DFT results

| Crystal | Case | Method | Remark | Result |
|---|---|---|---|---|
| amorphous form of InGaZnO4 | O atom (neighbours In at 2.11 Å (which has 5 O), In at 2.12 Å (5 O), In at 2.13 Å (5 O); 2.77 Å from the defect) at an O vacancy holding one H (charge +1; as H on metal; the missing O was bonded to 1 In, 1 Ga and 1 Zn; nearest metals Ga at 2.0 Å, Zn at 2.0 Å, In at 2.5 Å, Zn at 3.2 Å and In at 3.4 Å) | LAK ΔSCF on r2SCAN geometries | not checked against measurements; a learned potential made the glass; without the cell's charged background, about 0.2 eV higher per unit of positive charge | O 1s binding energy relative to the average for oxygen in the defect-free film 0.07 eV |
| the gas-phase reaction W(NtBu)2(NEtMe)2 → W(NtBu)2(NEtMe) + NEtMe | - | PBE0-D3(BJ) | not checked against measurements | enthalpy of bond dissociation at 298 K 344.0 kJ/mol; ΔS of reaction at T = 298 K and p = 1 bar 209 J/(mol K) |